First-principles data

According to HISS, an O vacancy near the monoclinic-HfO2(001)/amorphous-SiO2 interface (m-HfO2, 3.4 Å from interface 1, 3×Hf coordination) (remark: one site in one model; a metastable level in HSE06; the same calculation in HSE06 missed its lab check) has a transition level above valence band of monoclinic HfO2 (0/-1) of 6.18 eV and a transition level above valence band of monoclinic HfO2 (-1/-2) of 5.93 eV.